compound  space group  functional  remark  energy of mixing from Ca2Ag and Y2Ag in the P-62m structure [meV/atom]
Ag<sub>3</sub>Y<sub>4</sub>Ca<sub>2</sub>  #38  DFT-LDA  doubtful: it includes the strain energy of another functional's geometry  49.87